Within DFT (LDA), MgZn2S2Te (1 0 0) in Imm2 (thickness t = 8.0 Å) is found to have a theoretical direct band gap of 1.865 eV.
Ag3AuO6 in P1 was studied in SevenNet-l3i5 (machine-learned potential), where its average volume per atom equals 13.6 A^3/atom.
Within DFT-HSE06, the (010) surface of Ca3Pt4Ga2 in C2/m (4.2 Å film) (remark: doubtful) is found to have a mean density of states in a window of roughly ±0.2 eV centred on EF of 0.359 states/eV per atom.
Within HSEsol, Nb substituting for Pd in TiPdGe in P31m (1 in 9) (remark: doubtful: the average over energy may be far from the value at the Fermi level itself, and can even change the other way) is found to have a mean density of states in a window of roughly ±0.4 eV centred on EF of 0.388 states/eV per atom.
Within DFT-r2SCAN, HfCo2Al in Fm-3m is found to have a mean density of states in a window of roughly ±0.4 eV centred on EF of 0.360 states/eV per atom, a spin polarization near the Fermi level of 72.16 % and a largest local spin magnetic moment μ_spin of 0.769 μB.
Lu2V3O8 in C2/m was studied in DFT-r2SCAN, where its average nearest-neighbor distance around Lu (CN = 6) equals 2.225 Å.
Pt substituting for Mg in MgAl2O4 spinel in Fd-3m (1 in 8) was studied in AM05, where its theoretical width of the largest electronic gap close to EF equals 2.171 eV and its theoretical energy gap between occupied and unoccupied states equals 0.000 eV.
Au3TaSe4 in P-43m was studied in PET-OMat-S (machine-learned potential), where its longitudinal sound speed in the polycrystalline material equals 2.409 km s⁻¹, its shear sound speed (polycrystalline) equals 1.254 km s⁻¹ and its elastic-constant Debye temperature TD equals 134.6 K.